Calculated properties

Compound	Space group	System	Functional	Remark	Result
Zr4Al3	P6/mmm	single-crystalline, (0001) top surface, in-plane current with I ⟂ [11-20], specularity parameter p = 0 at all surfaces	r²SCAN + a Boltzmann size-effect model	not checked against measurements; its bulk resistivity comes from a calculation that missed its lab check	ρ(295 K) of a square wire, w = h = 5 nm 63.1 μΩ·cm; ρ(295 K) of a square wire, w = h = 10 nm 46.7 μΩ·cm; ρ(295 K) of a square wire, w = h = 20 nm 38.1 μΩ·cm
intermediate in the aqueous cleavage of the Si-O bond of Si(OSiH3)2(NH2)-OSiH3 (a cluster model of silicon oxynitride) by OH⁻	-	3 further explicit waters, etchant at 1 mol/L, associative path; at this point: adduct	ωB97M-V/SMD//B3LYP-D4	-	Si-O WBO (bond to leaving group) 0.50; IAO net charge q(Si) of the central atom 1.81 e; IAO charge on the leaving O -1.02 e